At the HSE06 level, the S_C defect (site 3 of 3) in Ti8C5 [#166] (1 of 10 replaced) shows a substitutional energy of 0.35 eV.
According to TM, the As_Sn defect in Ta3Sn [#223] (1 of 8 replaced) (remark: doubtful: it includes the strain energy of another functional's geometry) has a substitutional energy of -0.30 eV.
According to HSE06, Sn substituting for Nb in WC-type NbN [P-6m2] (1 in 18) has a substitutional energy of 5.84 eV.
According to r²SCAN-L, the Hg_Ga defect (next to 8 Ga and 4 La) in LaScGa6 [#123] (1 of 24 replaced) (remark: doubtful: it includes the strain energy of another functional's geometry) has a substitutional energy of 0.35 eV.
According to LDA, Br substituting for Ge (site 1 of 2) in Ge [P43212] (1 in 48) (remark: doubtful: it includes the strain energy of another functional's geometry) has a substitutional energy of 0.76 eV.
According to SG4, Li substituting for Zn in TiCu4ZnAl2 [P4/mmm] (1 in 4) (remark: doubtful: it includes the strain energy of another functional's geometry) has a substitutional energy of -0.14 eV.
At the PBEsol level, the Ge_Ga defect in NbPt9Ga2 [#123] (1 of 4 replaced) shows a substitutional energy of 0.80 eV.
According to HSE06, Si substituting for Ge in alpha-GeSe [Pnma] (1 in 16) (remark: doubtful: it includes the strain energy of another functional's geometry) has a substitutional energy of 0.46 eV.
At the SevenNet-0 (machine-learned potential) level, the Ge_Al defect in Co3PtAl4 [#123] (1 of 16 replaced) (remark: doubtful: it relaxed to a cell whose proportions differ from the given one's by over 8%) shows a substitutional energy of 1.04 eV.
At the LDA level, W substituting for Ge in GeSe2 [I-42d] (1 in 10) (remark: doubtful: it includes the strain energy of another functional's geometry) shows a substitutional energy of 1.30 eV.
At the r²SCAN+rVV10 level, the Sr_Ca defect (8-fold site) in Ca3Ir2Si4 [#12] (1 of 9 replaced) shows a substitutional energy of 0.01 eV.
According to r²SCAN+D3(BJ), the Br_Te defect (next to 1 Mo and 2 Nb) in NbMo3Se6Te2 [#1] (1 of 4 replaced) has a substitutional energy of -1.28 eV.
At the r2SCAN level, the C_O defect (next to 1 Rh) in Ba3CaRh2O9 [#164] (1 of 18 replaced) shows a substitutional energy of 5.43 eV.
At the MACE-MPA-0 (machine-learned potential) level, the As_Se defect (site 3 of 3) in ordered KTe0.5Se1.5 [#14] (1 of 12 replaced) shows a substitutional energy of 0.59 eV.
At the PET-OMat-S (machine-learned potential) level, the Hg_Al defect in LaZn2Al2 [#139] (1 of 10 replaced) shows a substitutional energy of 0.44 eV.
At the r2SCAN level, the Pb_Au defect in Nb3Au2 [#139] (1 of 10 replaced) shows a substitutional energy of 1.11 eV.